DFT results

Sn₄PtIr (space group #123) was studied in r²SCAN, where its lattice constant a equals 4.537 Å, its lattice constant c equals 6.408 Å, its density equals 10.85 g/cm³, its mean distance to the nearest neighbour equals 2.767 Å, its shortest distance from Ir to its first shell of neighbours equals 2.761 Å and its longest distance from Ir to its first shell of neighbours equals 2.761 Å.